According to rev-vdW-DF2//r2SCAN+rVV10, the reaction Si-H* + Al(iBu)3 → Si-Al(iBu)2* + isobutane (ligand exchange on a hydrogen-ended surface) on dimerized silicon (100)-(2×1) with one Si–H bond per dimer atom (1.18 nm² supercell) (remark: not checked against measurements; crowded by its periodic images) has an activation energy from the adsorbed state of 0.85 eV, a saddle-point energy relative to the reactant asymptote of -0.01 eV, an E(TS) − E(adsorbed products) of 1.33 eV and an overall energy barrier including desorption (largest rise from any state to a subsequent one) of 0.85 eV.
According to RPBE//r2SCAN+rVV10, the etch step (*O)3Si(OSi(CH3)3) + HF(g) + HF(g) → (*O)2SiF(OSi(CH3)3) + *OH + HF(g) (HF breaking the Si-O back bond, with a second HF as the proton's relay) on amorphous SiO2 terminated by -OSi(CH₃)₃ at 2.1 nm⁻² and -OH at 2.1 nm⁻² (surface Si with pre-reaction bonds to O of 1.60, 1.60, 1.66 and 1.66 Å, of which the 1.66 Å one breaks, lateral cell area 1.45 nm²) (remark: r2SCAN+rVV10 missed its lab check on barriers; one patch of a glass that a learned potential made; one site of one small amorphous model; the reference surface relaxed to a lower form) has an activation energy from the adsorbed state of 1.40 eV, a saddle-point energy relative to the separated-reactant asymptote of 0.75 eV and an E(TS) − E(adsorbed products) of 1.22 eV.